Calculations on an In atom (neighbours O at 2.13, 2.24, 2.25, 2.33 and 2.35 Å; H at 1.85 Å; nearest metal Ga at 3.10 Å; 1.85 Å from the defect) at an O vacancy holding one H (charge +1; as H on metal; the missing O was bonded to 3 In; nearest metals In at 1.9 Å, In at 2.2 Å, In at 2.3 Å, Ga at 2.9 Å and Ga at 3.5 Å) in amorphous InGaZnO4 generated with a cooling rate of 3 K/ps with r2SCAN ΔSCF (remark: not checked against measurements; a learned potential made the glass; without the cell's charged background, about 0.2 eV higher per unit of positive charge) yield a core-level In 3d binding-energy shift (relative to its element's mean in the defect-free film) of 0.28 eV. Calculations on an In atom (neighbours O at 2.14, 2.17, 2.19, 2.24, 2.25 and 2.36 Å; nearest metal In at 3.13 Å; 2.77 Å from the defect) at interstitial H (charge +1; as a hydroxyl; nearest metals Zn at 2.3 Å, Zn at 2.4 Å, In at 2.4 Å, Zn at 2.4 Å and In at 2.8 Å) in a-InZnO (In:Zn = 1:2) with LAK ΔSCF on r2SCAN geometries (remark: not checked against measurements; a learned potential made the glass; without the cell's charged background, about 0.2 eV higher per unit of positive charge) yield a core-level In 3d binding-energy shift (relative to its element's mean in the defect-free film) of 0.37 eV. With LAK ΔSCF on r2SCAN geometries, we obtain for a metal with a share of the trapped electrons at an O vacancy (charge 0) in amorphous In-Ga-Zn oxide (In:Ga:Zn = 4:2:3) (remark: not checked against measurements; a learned potential made the glass; some sites may ionize in a larger cell; some sites include a lasting rearrangement of the glass) a core-level In 3d binding-energy shift (relative to its element's mean in the defect-free film, mean over the 7 sites where it's bonded to 5 O) of -0.41 eV. Calculations on an In atom (with a share of the trapped electrons; neighbours O at 2.17, 2.18, 2.20 and 2.25 Å; nearest metal Ga at 2.64 Å; 2.79 Å from the defect) at interstitial H (charge -1; as a hydroxyl; nearest metals Ga at 2.7 Å, In at 2.7 Å, In at 2.8 Å, In at 2.9 Å and In at 3.1 Å) in a-InGaZnO (In:Ga:Zn = 2:2:1) with HSE06 ΔSCF on r2SCAN geometries (remark: not checked against measurements; a learned potential made the glass; metals trap two of the electrons, and in HSE06 such forms are almost never as stable as charge +1; without the cell's charged background, about 0.2 eV higher per unit of positive charge) yield a core-level In 3d binding-energy shift (relative to its element's mean in the defect-free film) of -0.61 eV. With HSE06 ΔSCF on r2SCAN geometries, we obtain for an In atom (with a share of the trapped electrons; neighbours O at 2.09, 2.25, 2.34 and 2.45 Å; nearest metal Ga at 2.61 Å; 1.09 Å from the defect) at an O vacancy (charge 0; the missing O was bonded to 1 In and 2 Ga; nearest metals In at 1.1 Å, Ga at 1.5 Å, Ga at 3.2 Å, Ga at 3.3 Å and Ga at 3.4 Å) in amorphous In-Ga-Zn oxide (In:Ga:Zn = 1:4:1) (remark: not checked against measurements; a learned potential made the glass; includes a lasting rearrangement of the glass) a core-level In 3d binding-energy shift (relative to its element's mean in the defect-free film) of 0.02 eV. With HSE06 ΔSCF on r2SCAN geometries, we obtain for an In atom (neighbours O at 2.10, 2.15, 2.19, 2.30, 2.36 and 2.38 Å; nearest metal Zn at 3.07 Å; 2.57 Å from the defect) at interstitial H (charge +1; as a hydroxyl; nearest metals Zn at 2.5 Å, In at 2.6 Å, In at 2.7 Å, In at 3.1 Å and Ga at 3.2 Å) in amorphous In-Ga-Zn oxide (In:Ga:Zn = 5:1:6) (remark: not checked against measurements; a learned potential made the glass; without the cell's charged background, about 0.2 eV higher per unit of positive charge) a core-level In 3d binding-energy shift (relative to its element's mean in the defect-free film) of 0.42 eV. With r2SCAN ΔSCF, we obtain for an In atom (neighbours O at 2.06, 2.08, 2.14, 2.18 and 2.28 Å; nearest metal In at 3.22 Å; 2.65 Å from the defect) at interstitial H (charge +1; as a hydroxyl; nearest metals Ga at 2.5 Å, Zn at 2.6 Å, In at 2.7 Å, In at 2.9 Å and In at 3.1 Å) in a-InGaZnO (In:Ga:Zn = 3:1:1) (remark: not checked against measurements; a learned potential made the glass; without the cell's charged background, about 0.2 eV higher per unit of positive charge) a core-level In 3d binding-energy shift (relative to its element's mean in the defect-free film) of 0.44 eV. With r2SCAN ΔSCF, we obtain for the metal atom (of those within 4 Å) whose 1s level changes most at interstitial H (charge +1) in a-InGaZnO (In:Ga:Zn = 10:1:1) (remark: not checked against measurements; a learned potential made the glass; without the cell's charged background, about 0.2 eV higher per unit of positive charge; some sites aren't minima in HSE06; some sites include a lasting rearrangement of the glass) a core-level In 3d binding-energy shift (relative to its element's mean in the defect-free film, mean over 10 sites where that is In) of 0.18 eV, a core-level In 3d binding-energy shift (relative to its element's mean in the defect-free film, lowest of 10 sites where that is In) of -0.30 eV, a core-level In 3d binding-energy shift (relative to its element's mean in the defect-free film, highest of 10 sites where that is In) of 0.57 eV, a core-level In 3d binding-energy shift (relative to its element's mean in the defect-free film, mean over the 3 sites where it's bonded to 5 O) of 0.34 eV and a core-level In 3d binding-energy shift (relative to its element's mean in the defect-free film, mean over the 6 sites where it's bonded to 6 O) of 0.10 eV. With r2SCAN ΔSCF, we obtain for an In atom (with a share of the trapped electrons; neighbours O at 2.11, 2.24, 2.30 and 2.32 Å; nearest metal Zn at 2.89 Å; 1.76 Å from the defect) at an O vacancy (charge 0; the missing O was bonded to 1 In, 1 Ga and 1 Zn; nearest metals Ga at 1.7 Å, In at 1.8 Å, Zn at 2.5 Å, Zn at 3.3 Å and Zn at 3.5 Å) in a-InGaZnO (In:Ga:Zn = 1:3:6) (remark: not checked against measurements; a learned potential made the glass) a core-level In 3d binding-energy shift (relative to its element's mean in the defect-free film) of -0.23 eV. Calculations on an In atom (bonded to 3 As at 2.67 to 2.72 Å and 1 In at 3.08 Å; 2.2 Å from the defect's centre; 6.1 Å into the In0.5Ga0.5As from the interface) at an As vacancy (charge +1; 4.8 Å into the In0.5Ga0.5As from the interface) in a stack of cation-terminated In0.5Ga0.5As(001) capped with Al2O3 with PBEsol ΔSCF on HSE06 geometries (remark: atoms' shifts narrowly missed their lab check; one small model of the interface; the alloy is an ordered stand-in) yield a core-level In 3d binding-energy shift (relative to the mean line inside the In0.5Ga0.5As without the defect) of 0.14 eV, an initial-state part of the In 3d shift (relative to the mean line inside the In0.5Ga0.5As without the defect) of 0.25 eV and a final-state (screening) part of the In 3d shift (relative to the mean line inside the In0.5Ga0.5As without the defect) of -0.11 eV. With r2SCAN ΔSCF, we obtain for an In atom (with a share of the trapped electrons; neighbours O at 2.14, 2.23, 2.23 and 2.54 Å; nearest metal Ga at 2.80 Å; 1.75 Å from the defect) at an O vacancy holding one H (charge -1; as H on metal; the missing O was bonded to 2 In and 1 Ga; nearest metals Ga at 1.5 Å, In at 1.7 Å, In at 2.3 Å, Ga at 3.8 Å and In at 3.9 Å) in a-InGaZnO (In:Ga:Zn = 2:1:1) (remark: not checked against measurements; a learned potential made the glass; metals trap two of the electrons, and in HSE06 such forms are almost never as stable as charge +1; without the cell's charged background, about 0.2 eV higher per unit of positive charge) a core-level In 3d binding-energy shift (relative to its element's mean in the defect-free film) of -0.19 eV. With r2SCAN ΔSCF on HSE06 geometries, we obtain for an In atom (bonded to 5 O at 1.98 to 2.43 Å; 3.3 Å from the defect's centre; 0.7 Å into the amorphous SiO2 from the interface) at an O vacancy (charge 0; 1.3 Å into the amorphous InGaZnO4 from the interface) in a stack of amorphous SiO2/amorphous InGaZnO4 heterostructure (remark: atoms' shifts narrowly missed their lab check; one small model of the interface; includes a wider rearrangement of the stack; includes this model's interface dipole) a core-level In 3d binding-energy shift (relative to the mean line inside the amorphous InGaZnO4 without the defect) of 0.56 eV.